Simulation summary

At the DFT-r2SCAN level, the symmetric Σ57 (871) tilt boundary about [$\bar{1}$11] in bcc-Mo (remark: not checked against measurements) shows a work of separation to the crystal's plain, relaxed faces of 4.71 J/m² and a work of cleaving the perfect crystal on the boundary's planes of 6.28 J/m².